Compound  Symmetry  Functional  Remark  Result
AuNi4Mn  F-43m  r²SCAN  metallic, and in good metals electrons carry most of the heat  bulk modulus divided by modulus of rigidity 2.18; longitudinal speed of sound 5.12 km s⁻¹; transverse elastic wave velocity v_t 2.73 km s⁻¹; mean sound velocity v_m 3.05 km s⁻¹; Debye temperature T_D 393 K; minimum phonon thermal conductivity 1.1 W m⁻¹ K⁻¹
C28H36O2S4Si2  P-1  r2SCAN+rVV10  -  electric field gradient (EFG) V_zz at silicon nuclei 2.51 ×10²¹ V/m²; EFG asymmetry parameter η at the Si site 0.29; electric field gradient (EFG) V_zz at oxygen nuclei -14.7 ×10²¹ V/m²; EFG asymmetry parameter η at the O site 0.08; abs(C_Q) for O 9.07 MHz; highest ν_NQR(O) 2.72 MHz
LaBaSb2Se6  P2_1/c  r2SCAN+rVV10 shifted to the HSE06 gap  -  calculated absorption onset relative to the band gap 0.55 eV; direct absorption onset at α = 10 μm⁻¹ 2.06 eV; direct absorption coefficient at 589 nm 11 per μm; photovoltaic efficiency limit of a 0.5 μm film from direct optical transitions 17.3 %
Cr3CsSe3  P6_3/m  HSE  -  calculated E_g^dir 1.68 eV
VTaInO6  C2/c  r2SCAN+U  -  Curie point 14 K; T_ord (mean field) 17 K; Curie–Weiss θ 17 K; spin-wave bandwidth 13 meV; magnon stiffness constant D 41 meV Å²; exchange constant A 0.16 pJ/m
EuNi2Ge2  I4/mmm  r²SCAN  -  unscreened plasma frequency 3.94 eV; rms Fermi velocity ⟨v_F²⟩^(1/2) 3.45 ×10⁵ m/s; product of resistivity and mean free path 11.7 ×10⁻¹⁶ Ω m²; minimum unscreened plasma frequency 3.45 eV; largest principal value of ω_p 4.16 eV; electrical resistivity times electron mean free path (ρ·λ) for transport along the best axis 10.5 ×10⁻¹⁶ Ω m²
BiCuHf  I4/mmm  r2SCAN+rVV10  -  average Bader charge of Hf 1.13 e; average Bader charge of Cu -0.69 e; average Bader charge of Bi -0.43 e
Zr2MnS4  Cm  r²SCAN  -  Mn local moment 3.63 μ_B
YScIr  P-62m  r²SCAN  -  Y 4d electron count per atom (filled states) 2.0; Y 4d-band center vs. E_F (occupied states) -2.28 eV; Sc 3d electron count per atom (filled states) 1.8; Sc 3d-band center vs. E_F (occupied states) -2.06 eV; Ir 5d electron count per atom (filled states) 8.2; Ir 5d-band center vs. E_F (occupied states) -2.76 eV
Gd5Pd2O12  C2/m  HSE  -  calculated single-spin-channel band gap 3.35 eV
SnCdCa2Cl8  P2/m  r2SCAN+rVV10  -  b-axis electron effective mass 0.77 m_0; electron effective mass m_e* at 16° from the (001) normal 1.8 m_0; effective electron mass at 16° to the a direction 3.3 m_0
SnCuRhSc  F-43m  r²SCAN  -  shear modulus μ 40.4 GPa; elastic modulus 110 GPa; transverse contraction ratio 0.37; ρ_calc 8.36 g/cm^3; bulk modulus B 140 GPa; universal anisotropy factor A_U 2.1